Computed values

r2SCAN meta-GGA gives Ce2Ru5Ge4 in Fmmm a net spin moment of 0.2 μB/atom. HSE06 hybrid DFT predicts that KTl2ScF6 in Fm-3m has a net spin moment of 0.0 μB/atom. r²SCAN+rVV10 gives trigonal Sr(OH)2 (strontium dihydroxide) in P-3m1 a net spin moment of 0.0 μB/atom. r2SCAN meta-GGA gives NaVO3 in R-3 a net spin moment of 0.0 μB/atom. r2SCAN meta-GGA gives Pb2LuSbO6 in R-3 a net spin moment of 0.0 μB/atom. r2SCAN meta-GGA predicts that tetragonal Cl4Na2Pb in I4/mmm has a net spin moment of 0.0 μB/atom. r2SCAN meta-GGA gives rhombohedral Gd4LaN5 in R-3m a net spin moment of 2.8 μB/atom. HSEsol gives trigonal Mg2P2Zn in P3m1 a net spin moment of 0.0 μB/atom. r²SCAN+rVV10 predicts that Hg2NiPdS4 in P-1 has a net spin moment of 0.0 μB/atom. r²SCAN+rVV10 predicts that orthorhombic SrV2O6 (strontium metavanadate) in Cmce has a net spin moment of 0.0 μB/atom. DFT (PBE) gives monoclinic AlF5KLi in C2/c a net spin moment of 0.0 μB/atom. r²SCAN+rVV10 predicts that La2Cu2Sb3As in P4mm has a net spin moment of 0.0 μB/atom.